DFT results

BeHgSe$_{2}$ (Pna2$_{1}$, no. 33); r2SCAN; electric field gradient V$_{zz}$ at Hg 5.34 ×10²¹ V/m²; Hg quadrupolar asymmetry parameter η$_{Q}$ 0.56; size of the Hg NMR quadrupolar coupling C$_{Q}$ 50.0 MHz; Hg NQR frequency ν$_{NQR}$ (highest line) 26.3 MHz
Al$_{2}$MgO$_{6}$Ti (R3, no. 146), Nb$_\text{Ti}$, Δμ at the growth limit of lowest defect ΔH$_{f}$; r2SCAN with HSE06 band edges (remark: further charges may be stable); formation energy at the VBM for charge state +1 -3.13 eV; formation energy at the VBM for charge state 0 1.30 eV